Computed values

formula & system & theory & remark & IIR lost per cell (one line of equal height) [km/mol] \\
\hline
ZnS(110) (B3 structure) with a partially dissociated H₂S layer (1:1 with surface Zn, one-third present as SH + H) & loss peak (mostly the S-H stretch of hydrogen-bonded SH2 bonded to Zn) in the infrared difference spectrum (after less before, reacting groups only, field normal to the surface, 20 cm-1 line width) of the step S-H* + HfCl4 → S-HfCl3* + HCl, simulation cell of 1.2 nm² & r2SCAN+rVV10 & not checked against measurements; the product may have lower forms & 37 \\
α-cristobalite SiO₂(101) slab bearing 4.9 single silanols (≡Si-OH) per square nanometer of surface & loss peak (mostly the O-H stretch of weakly hydrogen-bonded OH bonded to Si; the highest in wavenumber of 3 such) in the infrared difference spectrum (after less before, reacting groups only, field normal to the surface, 20 cm-1 line width) of the step O-MoOCl3* + H2O → O-MoOCl2(OH)* + HCl (earlier: MoOCl4 binds at O-H and loses Cl as HCl), simulation cell of 1.6 nm² & r2SCAN+rVV10 & not checked against measurements; the product may have lower forms & 83 \\